First-principles data

triclinic Rb$_4$BeNb$_2$Te$_8$ (P$\bar{1}$, #2) was studied in r2SCAN+rVV10, where its mean surface energy of the equilibrium shape equals 0.19 J/m², its share of the equilibrium shape on its main form of face equals 29 %, its flatness of the equilibrium shape equals 1.13, its elongation of the equilibrium shape equals 1.31, its sphericity of the equilibrium shape equals 0.87 and its formation energy of a 5 nm particle equals -0.720 eV per atom.
Within r²SCAN, monoclinic Ca$_3$Y$_2$SiS$_4$ (C2/m, #12) is found to have an energy of formation of -2.01 eV/atom.
Within r²SCAN, hexagonal TaMo$_4$C$_5$ (P6$_3$/mmc, #194) is found to have an energy of formation of -0.23 eV/atom.
monoclinic CaSc$_2$Se$_4$ (P2/m, #10) was studied in HSE06 with spin-orbit coupling, where its excess of the least direct gap over the band gap by HSE06 with spin-orbit coupling equals 0.00 eV and its narrowing of HSE06's band gap by spin-orbit coupling equals 0.12 eV.
The (100) surface of Fe4Sb2O9 (Pbam) (slab: large) was studied in the study of adsorption in HSE06 (starting from r2SCAN's structures), where its adsorption energy of H by HSE06 equals -0.89 eV.
a (100)-oriented tetragonal PtBe$_{12}$ surface (I4/mmm, #139) was studied in r²SCAN, where its surface energy equals 1.48 J/m2.
Within r2SCAN+rVV10, cubic Ag$_3$VSe$_4$ (P$\bar{4}$3m, #215) is found to have a bulk modulus of 24 GPa.
Within r²SCAN, tetragonal LiHgCd$_3$InTe$_2$Se$_4$ (P$\bar{4}$2$_1$m, #113) is found to have a net moment of 0.00 μB/atom.
Within HSE, rhombohedral BaMgSbCl (R$\bar{3}$m, #166) is found to have a calculated band gap of 1.98 eV.
Within r²SCAN, trigonal HgAl$_4$ (P$\bar{3}$, #147) is found to have an energy of formation of 0.05 eV/atom.
rhombohedral Bi2Se3 (R-3m) was studied in r2SCAN+rVV10, where its net moment equals 0.00 μB/atom.
monoclinic Hf$_6$C$_2$N$_5$ (C2/m, #12) was studied in r²SCAN, where its volume equals 11.7 Å³/atom.
Within r²SCAN, orthorhombic Ca$_2$BiVO$_6$ (Cmc2$_1$, #36) is found to have a bulk modulus of 69 GPa.
Within r2SCAN+U, Zn2FeAl3O8 (R-3m) is found to have a shear modulus of 101 GPa and a Young's modulus of 259 GPa.
Within r2SCAN+rVV10, a neutral Se vacancy (VSe) in monoclinic Y$_2$MgCd$_3$As$_2$Se$_4$ (Pm, #6) is found to have a change of the net moment by a vacancy of 0.00 μB.
A single copper impurity atom in hexagonal Nb$_5$Si$_2$N$_8$ (P$\bar{6}$m2, #187) was studied in r²SCAN, where its heat of solution of Cu equals 0.91 eV, its heat of solution of Cu at saturation equals 0.91 eV, its change of volume by one atom of Cu equals -0.7 Å³ and its excess of the heat at saturation over that from the element equals 0.00 eV.
Within r²SCAN, rhombohedral Mg$_2$RhV$_3$O$_8$ (R$\bar{3}$m, #166) is found to have a largest atomic moment of 1.52 μB, a magnetisation of 0.47 T and a lead of parallel spins over the best other order of 1 meV per magnetic atom.
Within r2SCAN+U, a neutral O vacancy (VO) in triclinic Sr$_{10}$Fe$_5$WMo$_4$O$_{30}$ (P$\bar{1}$, #2) is found to have a change of the net moment by a vacancy of -2 μB.
tetragonal MgCdBe$_2$Te$_4$ (I$\bar{4}$, #82) was studied in r²SCAN, where its energy of formation equals -0.61 eV/atom.
Be2Sc2Al4O11 (C2/c) was studied in r²SCAN, where its density equals 3.63 g/cm³ and its cohesive energy equals 6.48 eV/atom.
triclinic Nd$_2$Cu(SO$_4$)$_2$(TeO$_3$)$_2$ (P$\bar{1}$, #2) was studied in r2SCAN+U, where its density equals 5.00 g/cm³ and its energy above competing phases equals -15 meV/atom.
hexagonal Th$_2$Fe$_2$I (P6$_3$/mmc, #194) was studied in r²SCAN, where its bulk modulus equals 58 GPa.
Within r2SCAN+U, triclinic Ca$_4$V$_2$O$_9$ (P$\bar{1}$, #2) is found to have an energy of formation of -3.01 eV/atom.
Within r²SCAN, a (100)-oriented tetragonal Sc$_2$ZrTaOs$_4$ surface (P4/mmm, #123) is found to have a surface energy of 2.75 J/m2.
Within r²SCAN, trigonal Ir$_5$HgSn$_6$ (P$\bar{3}$m1, #164) is found to have an energy of formation of -0.17 eV/atom.
Within r²SCAN, cubic KBaYH$_6$ (F$\bar{4}$3m, #216) is found to have an energy of formation of -0.32 eV/atom.
Within r2SCAN+rVV10, rhombohedral Sr$_2$Mg$_2$As$_2$S (R$\bar{3}$m, #166) is found to have an energy of formation of -1.53 eV/atom.
Ca8Au3Si12 (P2) was studied in r²SCAN, where its energy of formation equals -0.57 eV/atom.
rhombohedral BSe (boron monoselenide) (R3m, #160) was studied in r2SCAN+rVV10, where its net moment equals 0.00 μB/atom.
orthorhombic Bi$_2$Si$_2$O$_7$ (Aea2, #41) was studied in r²SCAN, where its shear modulus equals 49 GPa and its Young's modulus equals 122 GPa.
Within r²SCAN, hexagonal Mn$_2$GeC (P6$_3$/mmc, #194) is found to have an energy of formation of -0.07 eV/atom.
Within r2SCAN+rVV10, the (010) surface of Cs4PdTe2Br2 (Cmmm) is found to have a surface energy of 0.35 J/m2.